Computed values

[DFT (r2SCAN)] La2Ni3Ga4Al (#115): width of the energy range where the principal components of Re ε differ in sign = 0.00 eV, average imaginary part of the interband relative permittivity (800–2500 nm) = 35
[DFT (r2SCAN)] Pd8Pt2Ge (#12): width of the energy range where the principal components of Re ε differ in sign = 0.00 eV, average imaginary part of the interband relative permittivity (800–2500 nm) = 69
[DFT (r2SCAN)] Mg2Ag9Sn (#123): width of the energy range where the principal components of Re ε differ in sign = 0.00 eV, average imaginary part of the interband relative permittivity (800–2500 nm) = 38
[DFT (r2SCAN)] CaLa3Cu2 (#26): width of the energy range where the principal components of Re ε differ in sign = 0.00 eV, average imaginary part of the interband relative permittivity (800–2500 nm) = 41
[DFT (r2SCAN)] AgGa8 (I4/mmm): width of the energy range where the principal components of Re ε differ in sign = 0.00 eV, average imaginary part of the interband relative permittivity (800–2500 nm) = 112
[DFT (r2SCAN)] Yb3Rh3Ga8 (Immm): width of the energy range where the principal components of Re ε differ in sign = 0.00 eV, average imaginary part of the interband relative permittivity (800–2500 nm) = 44
[DFT (r2SCAN)] BaRuZnP (#129): width of the energy range where the principal components of Re ε differ in sign = 0.00 eV, average imaginary part of the interband relative permittivity (800–2500 nm) = 22
[DFT (r2SCAN)] Mn2RuRh (P4/mmm): width of the energy range where the principal components of Re ε differ in sign = 0.00 eV, average imaginary part of the interband relative permittivity (800–2500 nm) = 57
[DFT (r2SCAN)] Nb2VB6 (#191): width of the energy range where the principal components of Re ε differ in sign = 0.00 eV, average imaginary part of the interband relative permittivity (800–2500 nm) = 50
[DFT (r2SCAN)] NiCu5Al6 (Cmmm): width of the energy range where the principal components of Re ε differ in sign = 0.00 eV, average imaginary part of the interband relative permittivity (800–2500 nm) = 35
[DFT (r2SCAN)] BaAu4Al8Si (#139): width of the energy range where the principal components of Re ε differ in sign = 0.00 eV, average imaginary part of the interband relative permittivity (800–2500 nm) = 39
[DFT (r2SCAN)] GdCo4B (#191): width of the energy range where the principal components of Re ε differ in sign = 0.00 eV, average imaginary part of the interband relative permittivity (800–2500 nm) = 44